Within r2SCAN, Ti6Ru8Sb3 (P3m1) is found to have a bulk modulus B of 209 GPa.
La16Rh15In8B (Imm2) was studied in PBEsol, where its bulk modulus B equals 86 GPa.
Ba2Sr2GeTe2 (I-4) was studied in r2SCAN+rVV10, where its bulk modulus B equals 31 GPa.
Within r2SCAN+U, YFeGe2O7 (C2/m) is found to have a bulk modulus B of 117 GPa.
InAl2Sb3 (P6_3mc) was studied in r2SCAN+rVV10, where its bulk modulus B equals 53 GPa.
Within r2SCAN, Aurivillius-phase PbBi2Nb2O9 (Cmc2_1) is found to have a bulk modulus B of 66 GPa.
Within r2SCAN, NbMoFeCoSi2 (Pmn2_1) is found to have a bulk modulus B of 211 GPa.
Within r2SCAN+rVV10, HoErOs4 (P6_3mc) is found to have a bulk modulus B of 239 GPa.
Y3ScS6 (Ia-3) was studied in r2SCAN, where its bulk modulus B equals 70 GPa.
Within r2SCAN, HfAl4C4 (P3m1) is found to have a bulk modulus B of 181 GPa.
Ti4Pt2C2N (P-3m1) was studied in PBEsol, where its bulk modulus B equals 242 GPa.
Ti2IrIn (I4/mmm) was studied in r2SCAN, where its bulk modulus B equals 135 GPa.